When LiLaBi2 (P4/nmm, tetragonal) (uniaxially strained by +0.75% along [110]) is calculated with PET-OMat-S (machine-learned potential), the V/N is 28.9 Å³/atom.
When SrFeB3O7 (Cmme) is calculated with PBE+U, the maximum spin magnetic moment on a single atom is 4.290 Bohr magnetons.